Calculated properties

aluminum germanide (AlGe) (#36) was studied in TM (remark: doubtful: it includes the strain energy of another functional's geometry), where its E_form equals 0.14 eV/atom.

copper tin oxide (CuSn₃O₄) (#38) (with the lattice vectors of CdSn₃O₄) was studied in HLE17, where its average DOS within approximately ±0.2 eV of the Fermi level equals 0.303 states/eV per atom.

Within optB88-vdW, ordered PtS₀.₆SeTe₀.₄ (#156) (under 6 GPa pressure) is found to have an average volume per atom of 19.9 Å3/atom.

LaMo2Si2N (I4/mmm) was studied in HISS, where its computed electronic band gap equals 0.00 eV.

Within DFT (PBEsol), PbPtS₃Se (#12) (remark: without LO-TO splitting) is found to have an ω_max(Γ) of 327 cm^-1.

ordered Mg₀.₅Zn₀.₅Se₀.₇₅Te₀.₂₅ (#8) was studied in PET-OMAD-S (machine-learned potential), where its E_form equals -0.86 eV/atom.

C49 TiSi₂ (+2% (100) biaxial strain, out-of-plane dimension fixed) was studied in r2SCAN meta-GGA, where its average DOS within approximately ±0.2 eV of the Fermi level equals 0.255 states/eV per atom, its energy relative to the unstrained structure equals 10.80 meV per atom and its mean in-plane stress (negative in compression) equals 5.857 GPa.

Ta2TiSi3C6 (P3m1) (+2.4% shear strain between [0001] and [11-20]) was studied in MACE-MPA-0 (machine-learned potential) (remark: without LO-TO splitting), where its ω_max(Γ) equals 692 cm^-1.

Within r2SCAN meta-GGA, scandium titanium phosphide (ScTiP) (#129) is found to have a ρph(300 K) in the ab plane of 32.70 μΩ-cm, a ρph(300 K) along c of 96.54 μΩ-cm, a dimensionless electron–phonon coupling λel-ph of 0.421 and an electron mean free path at 300 K of 3.422 nm.

Within SevenNet-l3i5 (machine-learned potential), intermetallic AuAl (#198) (with the lattice vectors of PdAl) is found to have a lowest zone-center optical phonon frequency (negative if imaginary) of 72.20 cm^-1.

Within r2SCAN meta-GGA, SnPbGe₃Si₃ (#6) is found to have an average DOS within approximately ±0.4 eV of the Fermi level of 0.061 states/eV per atom, a highest zone-center phonon frequency of the computed cell of 393.6 cm^-1 and a ΔH_mix relative to Sn₂Ge₃Si₃ (Pm) and Pb₂Ge₃Si₃ (Pm) of -0.637 meV per atom.

Within r2SCAN meta-GGA, zirconium molybdenum niobium nitride (ZrMoNbN₃) (#156) is found to have an average volume per atom of 10.9 Å3/atom.

RbCaSbI₆ (#149) was studied in r2SCAN meta-GGA, where its computed Eg^dir equals 2.829 eV.

Within r²SCAN+rVV10, BSi₂P (#122) (under 8 GPa pressure) is found to have a computed Eg^dir of 0.418 eV.

Within DFT (PBEsol), AlGa2B6 (R-3m) is found to have an E_form of 0.21 eV/atom.

intermetallic TaMoNb₄W₆ (#139) was studied in SG4, where its speed of sound (shear waves, polycrystal) equals 2.654 km/s and its θD from elastic constants equals 348.8 K.